Computed values

PBEsol predicts that quartz (SiO2) (space group #152) (ε_biax = -1% in the (0001) plane) has an energy relative to the unstrained structure of 0.995 meV per atom and an average of the two in-plane principal stresses (tension taken as positive) of -0.833 GPa.

EAM (force field) gives CsCl-type MgAu (uniaxial strain ∥ [001]: -2.4%, transverse dimensions constant) an energy relative to the unstrained structure of 3.101 meV per atom and a σ (uniaxial, tension positive) of -2.223 GPa.

PET-MAD-S 1.6 (machine-learned potential) gives O3-NaRhO2 (space group R-3m) (+3% biaxial strain in the (0001) plane, other dimensions held) an energy relative to the unstrained structure of 19.10 meV per atom and an average of the two in-plane principal stresses (tension taken as positive) of 8.994 GPa.

GFN1-xTB (tight binding) gives 3C-SiC (space group F-43m) (+3% uniaxial strain along [111]) an energy relative to the unstrained structure of 12.55 meV per atom and a σ (uniaxial, tension positive) of 11.77 GPa.

GFN1-xTB (tight binding) gives InAl2PAs2 (space group #119) (ε_biax = -0.75% in the (001) plane) an energy relative to the unstrained structure of 0.565 meV per atom and an average of the two in-plane principal stresses (tension taken as positive) of -0.521 GPa.

rigid-ion Morse (force field) predicts that MgO (space group #225) (+3% shear deformation between [110] and [001]) has an energy relative to the unstrained structure of 2.814 meV per atom and a τ of 3.155 GPa.

PET-OMat-S (machine-learned potential) predicts that B3 ZnO (under biaxial strain of +1.5% in the (001) plane, other dimensions fixed) has an energy relative to the unstrained structure of 4.629 meV per atom and an average of the two in-plane principal stresses (tension taken as positive) of 3.839 GPa.

spline MEAM (force field) gives body-centered cubic Mo (+4.5% shear deformation between [001] and [110]) an energy relative to the unstrained structure of 9.793 meV per atom and a τ of 4.441 GPa.

PET-MAD-S 1.6+D3(BJ) (machine-learned potential) gives InGaN2 (space group P3m1) (-3% biaxial strain in the (0001) plane) an energy relative to the unstrained structure of 25.55 meV per atom and an average of the two in-plane principal stresses (tension taken as positive) of -10.75 GPa.

PET-OMat-S (machine-learned potential) predicts that CsAu (space group #221) (ε_biax = +1% in the (001) plane) has an energy relative to the unstrained structure of 0.575 meV per atom and an average of the two in-plane principal stresses (tension taken as positive) of 0.219 GPa.

PET-MAD-S 1.6 (machine-learned potential) predicts that fluorite-type CoSi2 ([001] axis strained uniaxially by +1.5%) has an energy relative to the unstrained structure of 0.733 meV per atom and a σ (uniaxial, tension positive) of 1.399 GPa.

PET-OMAD-S+D3(BJ) (machine-learned potential) predicts that zinc blende ZnSe (space group #216) ([001] axis strained uniaxially by -1.6%) has an energy relative to the unstrained structure of 0.798 meV per atom and a σ (uniaxial, tension positive) of -0.723 GPa.

PBE gives delafossite AgInO2 (space group #166) (ε_biax = -0.5% in the (0001) plane) an energy relative to the unstrained structure of 0.553 meV per atom and an average of the two in-plane principal stresses (tension taken as positive) of -0.922 GPa.

PBEsol gives ScAl2N3 (space group #156) (uniaxial strain ∥ [0001]: +3%, transverse dimensions constant) an energy relative to the unstrained structure of 11.53 meV per atom and a σ (uniaxial, tension positive) of 10.56 GPa.

EAM (force field) gives B2 MgAg (space group #221) (ε_biax = +2.4% in the (110) plane) an energy relative to the unstrained structure of 8.576 meV per atom and an average of the two in-plane principal stresses (tension taken as positive) of 2.736 GPa.

MACE-MPA-0 (machine-learned potential) gives c-BAs (uniaxial strain ∥ [111]: +4.5%, transverse dimensions constant) an energy relative to the unstrained structure of 26.14 meV per atom and a σ (uniaxial, tension positive) of 12.89 GPa.

SevenNet-l3i5 (machine-learned potential) gives vacancy-ordered double perovskite Cs2TeI6 (under biaxial strain of +2.4% in the (001) plane, other dimensions fixed) an energy relative to the unstrained structure of 2.621 meV per atom and an average of the two in-plane principal stresses (tension taken as positive) of 0.327 GPa.

PBE+SOC gives AlSb (space group #216) (ε_biax = +4.5% in the (001) plane) an energy relative to the unstrained structure of 27.18 meV per atom and an average of the two in-plane principal stresses (tension taken as positive) of 3.061 GPa.

MACE-MPA-0+D3(BJ) (machine-learned potential) gives GaBAs2 (space group R3m) (-1.5% biaxial strain in the (0001) plane) an energy relative to the unstrained structure of 3.469 meV per atom and an average of the two in-plane principal stresses (tension taken as positive) of -2.027 GPa.

PBEsol predicts that CuAu-I Ga0.5Al0.5As (ε_biax = +1.2% in the (110) plane) has an energy relative to the unstrained structure of 2.138 meV per atom and an average of the two in-plane principal stresses (tension taken as positive) of 1.264 GPa.

PET-OMat-S+D3(BJ) (machine-learned potential) gives ordered AlP0.5As0.5 (space group #156) (ε_biax = +2.4% in the (11-20) plane) an energy relative to the unstrained structure of 12.35 meV per atom and an average of the two in-plane principal stresses (tension taken as positive) of 3.803 GPa.

SevenNet-l3i5 (machine-learned potential) predicts that delta-TiN (uniaxial strain ∥ [111]: +2%, transverse dimensions constant) has an energy relative to the unstrained structure of 5.417 meV per atom and a σ (uniaxial, tension positive) of 9.002 GPa.

CHGNet 0.3.0+D3(BJ) (machine-learned potential) gives zinc blende BeTe ([111] axis strained uniaxially by +0.5%) an energy relative to the unstrained structure of 0.234 meV per atom and a σ (uniaxial, tension positive) of 0.639 GPa.

MACE-MPA-0 (machine-learned potential) gives AlBAs2 (space group #115) ([100] axis strained uniaxially by +1%) an energy relative to the unstrained structure of 0.596 meV per atom and a σ (uniaxial, tension positive) of 1.042 GPa.

GFN1-xTB (tight binding) gives C (space group #166) (under biaxial strain of +2.4% in the (0001) plane, other dimensions fixed) an energy relative to the unstrained structure of 43.02 meV per atom and an average of the two in-plane principal stresses (tension taken as positive) of 31.44 GPa.

PBEsol gives ZnAl2O4 spinel (space group Fd-3m) (+2.4% uniaxial strain along [001]) an energy relative to the unstrained structure of 2.889 meV per atom and a σ (uniaxial, tension positive) of 4.346 GPa.

PBEsol+SOC gives clausthalite (PbSe) (ε_biax = -0.8% in the (001) plane) an energy relative to the unstrained structure of 1.791 meV per atom and an average of the two in-plane principal stresses (tension taken as positive) of -1.257 GPa.

r2SCAN gives zinc blende GaAs (space group #216) (ε_biax = +2.4% in the (001) plane) an energy relative to the unstrained structure of 9.641 meV per atom and an average of the two in-plane principal stresses (tension taken as positive) of 2.746 GPa.

PET-OMAD-S+D3(BJ) (machine-learned potential) predicts that InAlO3 (space group #160) (ε_biax = -0.5% in the (0001) plane) has an energy relative to the unstrained structure of 0.602 meV per atom and an average of the two in-plane principal stresses (tension taken as positive) of -1.816 GPa.

PBE gives InAlN2 (space group P3m1) (+1.6% biaxial strain in the (0001) plane, other dimensions held) an energy relative to the unstrained structure of 6.564 meV per atom and an average of the two in-plane principal stresses (tension taken as positive) of 5.283 GPa.

LDA predicts that AlBP2 (space group #115) (ε_biax = -0.75% in the (110) plane) has an energy relative to the unstrained structure of 1.205 meV per atom and an average of the two in-plane principal stresses (tension taken as positive) of -1.692 GPa.

PBEsol gives BaS3 (space group #113) (under biaxial strain of -3% in the (110) plane, other dimensions fixed) an energy relative to the unstrained structure of 15.54 meV per atom and an average of the two in-plane principal stresses (tension taken as positive) of -3.689 GPa.